{"formula": "AuPd4W", "sg": "Pmmm", "case": "(110) surface plane, 6.8 Å slab", "xc": "GGA-PBEsol", "density of states within about 0.2 eV of the Fermi level [states/eV per atom]": 0.594}
{"formula": "Y3CuAl5", "sg": "P-62m", "case": "(10-10) surface, 6.0 Å film", "xc": "GGA-PBEsol", "density of states within about 0.2 eV of the Fermi level [states/eV per atom]": 0.819}
{"formula": "Ba2GaSr", "sg": "P4/mmm", "case": "(110) surface plane, 5.8 Å slab", "xc": "r²SCAN", "density of states within about 0.2 eV of the Fermi level [states/eV per atom]": 1.063}
{"formula": "Co2PtSi2", "case": "(100) film, about 13 Å thick (on the ordered crystal's own axes), with Ru for the outermost Co", "xc": "OFR2", "density of states within about 0.2 eV of the Fermi level [states/eV per atom]": 0.649}
{"formula": "AuCa3Pt2", "sg": "Cmmm", "case": "(010) surface plane, 14.7 Å slab", "xc": "GGA-PBEsol", "density of states within about 0.2 eV of the Fermi level [states/eV per atom]": 0.318}
{"formula": "SrRhBi", "sg": "P21/m", "case": "(010) surface, 9.0 Å film", "xc": "SG4", "density of states within about 0.2 eV of the Fermi level [states/eV per atom]": 0.745}
{"formula": "palladium monotelluride", "sg": "R3m", "xc": "GGA-PBEsol", "density of states within about 0.2 eV of the Fermi level [states/eV per atom]": 0.440}
{"formula": "C5Ta3W2", "sg": "Immm", "case": "(010) surface plane, 8.8 Å slab", "xc": "rev-vdW-DF2", "density of states within about 0.2 eV of the Fermi level [states/eV per atom]": 0.391}
{"formula": "Au2BiSr2", "case": "(110) film, slab thickness of about 14 Å, indexed in the ordered cell, Sr atoms nearest the surface replaced with Ba", "xc": "GGA-PBEsol", "density of states within about 0.2 eV of the Fermi level [states/eV per atom]": 0.342}
{"formula": "La3NiCu3", "sg": "C2/m", "case": "(001) surface, 14.5 Å film", "xc": "vdW-DF", "density of states within about 0.2 eV of the Fermi level [states/eV per atom]": 0.849}
{"formula": "GaIr2Zn", "sg": "P4/mmm", "case": "(110) surface plane, 12.7 Å slab", "xc": "GGA-PBEsol", "remark": "doubtful", "density of states within about 0.2 eV of the Fermi level [states/eV per atom]": 0.620}
{"formula": "AgMgPtZr", "sg": "F-43m", "case": "(110) surface plane, 4.6 Å slab", "xc": "mBEEF", "density of states within about 0.2 eV of the Fermi level [states/eV per atom]": 0.843}
{"formula": "Co2Fe7", "sg": "P-3m1", "case": "(10-10) surface plane, 13.7 Å slab", "xc": "HSE", "density of states within about 0.2 eV of the Fermi level [states/eV per atom]": 0.250, "spin polarisation near the Fermi level [%]": -40.84, "largest spin moment on one atom [μB]": 3.248}
{"formula": "In2NiY", "sg": "Cmcm", "case": "(001) surface plane, 10.9 Å slab", "xc": "r²SCAN", "density of states within about 0.2 eV of the Fermi level [states/eV per atom]": 0.736}
{"formula": "GeMnY", "sg": "P4/nmm", "xc": "GGA-PBEsol", "density of states within about 0.2 eV of the Fermi level [states/eV per atom]": 0.719, "spin polarisation near the Fermi level [%]": -36.13, "shear modulus (Hill average) [GPa]": 58.11, "Young's modulus (Hill average) [GPa]": 145.6, "elastic constant C11 [GPa]": 164.5, "elastic constant C12 [GPa]": 86.23}
{"formula": "CCuNb2S2", "sg": "P3m1", "case": "(11-20) surface plane, 10.0 Å slab", "xc": "HSE", "density of states within about 0.2 eV of the Fermi level [states/eV per atom]": 0.208}
{"formula": "CuMg3Si2Y3", "sg": "P-62m", "case": "(10-10) surface plane, 12.4 Å slab", "xc": "GGA-PBEsol", "density of states within about 0.2 eV of the Fermi level [states/eV per atom]": 0.529}
{"formula": "AlSc2Zn3", "sg": "P63/mmc", "case": "(10-10) surface plane, 13.6 Å slab", "xc": "LDA", "density of states within about 0.2 eV of the Fermi level [states/eV per atom]": 0.972}
{"formula": "Au3InSn", "sg": "Pmmn", "xc": "BLYP", "density of states within about 0.2 eV of the Fermi level [states/eV per atom]": 0.404}
{"formula": "AuMg4Zn3", "sg": "R-3m", "case": "(10-10) surface plane, 6.6 Å slab", "xc": "HSE", "density of states within about 0.2 eV of the Fermi level [states/eV per atom]": 0.343}
{"formula": "Ge2Ni3", "sg": "R-3m", "case": "(10-11) surface plane, 8.3 Å slab", "xc": "SG4", "density of states within about 0.2 eV of the Fermi level [states/eV per atom]": 0.656}
{"formula": "AlPd2Sc4", "sg": "R-3m", "case": "(0001) surface plane, 22.0 Å slab", "xc": "r2SCAN+rVV10", "density of states within about 0.2 eV of the Fermi level [states/eV per atom]": 0.641}
{"formula": "CaCo2PSi", "sg": "I4mm", "case": "(100) surface plane, 7.6 Å slab", "xc": "HSE", "density of states within about 0.2 eV of the Fermi level [states/eV per atom]": 0.380}
{"formula": "Fe3PtPd2", "sg": "Pmmm", "case": "(110) surface, 4.3 Å film", "xc": "GGA-PBEsol", "density of states within about 0.2 eV of the Fermi level [states/eV per atom]": 0.892, "largest spin moment on one atom [μB]": 3.026}